HSE06 hybrid DFT predicts that orthorhombic Cu2CdTiS2Se2 (Fmm2) has a lowest optical-branch frequency at the BZ center (negative for an imaginary mode) of 53.56 cm⁻¹.

r2SCAN meta-GGA gives trigonal ZrSn2O6 (P-31m) a lowest optical-branch frequency at the BZ center (negative for an imaginary mode) of 106.2 cm⁻¹, an average lattice thermal conductivity at 300 K of 17.60 W/mK, a lattice thermal conductivity perpendicular to the c axis at 300 K of 18.19 W/mK, a phonon thermal conductivity along the c-axis at 300 K of 16.42 W/mK and a directionally averaged lattice thermal conductivity at 300 K without isotope scattering of 18.10 W/mK.

DFT (PBEsol) predicts that Lu2CoNi3 (R-3m) has a lowest optical-branch frequency at the BZ center (negative for an imaginary mode) of 122.7 cm⁻¹.

rVV10 predicts that trigonal AlSnTe3 (P-31m) has a lowest optical-branch frequency at the BZ center (negative for an imaginary mode) of 20.94 cm⁻¹.

DFT (PBEsol) gives orthorhombic Ca5TeSe4 (Immm) (at 1.5 GPa) a lowest optical-branch frequency at the BZ center (negative for an imaginary mode) of 65.46 cm⁻¹, an average ε_∞ of 6.180 and a mean long-wavelength refractive index of 2.486.

HSE06 hybrid DFT predicts that orthorhombic Zr2Ni2Sn (Cmmm) (+1.5% biaxial strain in the (010) plane, other dimensions held) has a lowest optical-branch frequency at the BZ center (negative for an imaginary mode) of 85.09 cm⁻¹.

SevenNet-0 (machine-learned potential) predicts that TiWRhAl3 (Amm2) has a lowest optical-branch frequency at the BZ center (negative for an imaginary mode) of 42.42 cm⁻¹.

HSE06 hybrid DFT gives orthorhombic Mo2TiSi3 (Amm2) (+1.5% uniaxial strain along [010], other dimensions held) a lowest optical-branch frequency at the BZ center (negative for an imaginary mode) of 120.5 cm⁻¹.

r2SCAN meta-GGA gives orthorhombic TiIrPtFe (Pmmm) (remark: doubtful) a lowest optical-branch frequency at the BZ center (negative for an imaginary mode) of 99.28 cm⁻¹.

HSE06 hybrid DFT predicts that monoclinic ZrSnSi2CGe3 (Cm) has a lowest optical-branch frequency at the BZ center (negative for an imaginary mode) of 52.54 cm⁻¹.

rigid-ion Morse (force field) predicts that rhombohedral MnCr2SnO6 (R3) has a lowest optical-branch frequency at the BZ center (negative for an imaginary mode) of 178.5 cm⁻¹.

DFT-LDA gives monoclinic PdSiS3 (C2/m) a lowest optical-branch frequency at the BZ center (negative for an imaginary mode) of 48.75 cm⁻¹.

r2SCAN meta-GGA gives orthorhombic Sn2V2CGe3 (Pmm2) (remark: doubtful: it relaxed to a cell whose proportions differ from the given one's by over 8%) a lowest optical-branch frequency at the BZ center (negative for an imaginary mode) of -61.45 cm⁻¹.

PET-OMAD-S+D3(BJ) (machine-learned potential) gives trigonal Li2Nb2Se3S (P3m1) (+1.5% uniaxial strain along [11-20]) a lowest optical-branch frequency at the BZ center (negative for an imaginary mode) of 55.43 cm⁻¹.

r2SCAN meta-GGA predicts that trigonal potassium hexafluoropalladate(IV) (P-3m1) has a lowest optical-branch frequency at the BZ center (negative for an imaginary mode) of 72.95 cm⁻¹, an average ε_∞ of 2.451, a mean long-wavelength refractive index of 1.565 and a signed birefringence (n_ε − n_ω) of -0.050.

DFT (PBEsol) gives ZrPd5As (P4/mmm) a lowest optical-branch frequency at the BZ center (negative for an imaginary mode) of 105.6 cm⁻¹, a phonon-limited basal-plane resistivity at 300 K of 28.81 micro-ohm cm, an e-ph resistivity at 300 K (I ∥ c) of 27.71 micro-ohm cm, an electron-phonon coupling constant λ of 0.201 and a conduction-electron mean free path at 300 K of 10.92 nm.

HSE06 hybrid DFT gives monoclinic TaWAl2 (Pm) a lowest optical-branch frequency at the BZ center (negative for an imaginary mode) of 134.6 cm⁻¹.

DFT (PBEsol) predicts that hexagonal CaZnAl (P-62m) has a lowest optical-branch frequency at the BZ center (negative for an imaginary mode) of 96.07 cm⁻¹, a phonon-limited basal-plane resistivity at 300 K of 21.58 micro-ohm cm, an e-ph resistivity at 300 K (I ∥ c) of 17.09 micro-ohm cm, an electron-phonon coupling constant λ of 0.308 and a conduction-electron mean free path at 300 K of 8.316 nm.

DFT (PBEsol) predicts that tetragonal MgY2SiN4 (I-42m) has a lowest optical-branch frequency at the BZ center (negative for an imaginary mode) of 166.3 cm⁻¹, an average ε_∞ of 6.225, a mean long-wavelength refractive index of 2.495 and a signed birefringence (n_ε − n_ω) of 0.073.

DFT (PBEsol) gives trigonal YbMn2Sb2 (P-3m1) (remark: not the ground state) a lowest optical-branch frequency at the BZ center (negative for an imaginary mode) of 71.62 cm⁻¹.

DFT (PBEsol) predicts that cubic Mg3SnO (Pm-3m) (on the lattice of Mg3GeO) has a lowest optical-branch frequency at the BZ center (negative for an imaginary mode) of 185.6 cm⁻¹.

PET-OMat-S (machine-learned potential) predicts that tetragonal Rb3TlCl4 (I4/mmm) has a lowest optical-branch frequency at the BZ center (negative for an imaginary mode) of 20.55 cm⁻¹.

DFT (PBEsol) predicts that Mg4SnS4Te (R3m) (on the lattice of Cd4SnS4Te) has a lowest optical-branch frequency at the BZ center (negative for an imaginary mode) of 51.47 cm⁻¹.

DFT (PBEsol) gives tetragonal Al3N2P (I-4m2) a lowest optical-branch frequency at the BZ center (negative for an imaginary mode) of 172.3 cm⁻¹.